Computed values

With r2SCAN + T-matrix and Boltzmann transport, we obtain for a niobium dopant on a silicon site (Nb_{Si}) in 4H-CSi (4H polytype, quasi-cubic (k) Si site, neutral, 1 unpaired electron, 1e20 defects/cm³, 300 K, relaxation-time approximation) (remark: this method missed its lab check; leaves out scattering by the defect's spin or reorientation; rough, as its electronic state depends on the k-points; the force constants are rough) a frequency below which phonons carry 50% of the heat of 2.6 THz and a mean free path below which phonons carry 50% of the heat of 1100 nm.